Computed values

transition-state theory on r2SCAN+rVV10 gives the reaction O-H* + SiMe3Cl → O-SiMe3* + HCl (SiMe3Cl = chlorotrimethylsilane) on amorphous SiO₂ with 4.1 OH/nm² (supercell area 1.45 nm², p_gas = 10 Pa) (remark: this method missed its lab check on sticking probabilities; one patch of a glass that a learned potential made; the slab has a lower form) a log10 of the net rate per site in s⁻¹, ignoring competing reactions (150 °C) of -7.8, a log10 of the net rate per site in s⁻¹, ignoring competing reactions (250 °C) of -6.5, a log10 of the net rate per site in s⁻¹, ignoring competing reactions (350 °C) of -5.6 and a log10 of the net rate per site in s⁻¹, ignoring competing reactions (450 °C) of -4.9.
transition-state theory on ωB97M-V//r2SCAN+rVV10 gives the reaction Mo(CO)6 → MoC6O6(NH2)* (in which the surface's Si-N bond parts, with what it took from the surface in brackets) at a full inhibitor layer of 1,2,4-triazole (bound by triazole + NH2* → C2H2N3* + NH3; 3.4 per nm²), less one molecule per cell, on non-crystalline Si₃N₄ with 4.3 surface NH₂ and 4.3 surface NH per square nanometer (supercell area 1.16 nm², p_gas = 10 Pa) (remark: not checked against measurements; its edge-sharing tetrahedra may be unusually reactive; one patch of a glass that a learned potential made; the slab has a lower form; with estimated vibrations) a log10 of the net rate per site in s⁻¹, ignoring competing reactions (150 °C) of -18.5, a log10 of the net rate per site in s⁻¹, ignoring competing reactions (250 °C) of -15.0 and a log10 of the net rate per site in s⁻¹, ignoring competing reactions (350 °C) of -12.7.
transition-state theory on optB88-vdW//r2SCAN+rVV10 gives the reaction Ru(tmm)(CO)3 → Ru(tmm)(CO)2* + CO* (Ru(tmm)(CO)3 = tricarbonyl(trimethylenemethane)ruthenium) at a full inhibitor layer of 1,2,4-triazole (bound by triazole → C2H3N3*; 3.8 per nm²) on bare Ru(0001) (1.57 nm² cell, gas at 10 Pa) (remark: not checked against measurements; an unconfirmed saddle; the inhibitors move aside, over an unknown barrier; the product can fall back, so it assumes a further step that takes 1 s; with estimated vibrations) a log10 of the net rate per site in s⁻¹, ignoring competing reactions (150 °C) of -3.9, a log10 of the net rate per site in s⁻¹, ignoring competing reactions (250 °C) of -3.9 and a log10 of the net rate per site in s⁻¹, ignoring competing reactions (350 °C) of -5.4.
transition-state theory on optB88-vdW//r2SCAN+rVV10 gives the reaction [C5H7O2]* + Hf(NMe2)4 → NMe2* + [C5H7O2]Hf(NMe2)3* (Hf(NMe2)4 = tetrakis(dimethylamido)hafnium) at a full inhibitor layer of acetylacetone (enol) (bound by Hacac + OH* → C5H7O2* + H2O; 3.3 per nm²), less one molecule per cell, on amorphous HfO₂ with 6.7 OH/nm² (supercell area 1.19 nm², p_gas = 10 Pa) (remark: not checked against measurements; from a constrained structure, not a true saddle; one patch of a glass that a learned potential made; other bonds change too; the constraint may raise the top; the product can fall back, so it assumes a further step that takes 1 s; with estimated vibrations) a log10 of the net rate per site in s⁻¹, ignoring competing reactions (150 °C) of -19.0, a log10 of the net rate per site in s⁻¹, ignoring competing reactions (250 °C) of -18.8 and a log10 of the net rate per site in s⁻¹, ignoring competing reactions (350 °C) of -19.1.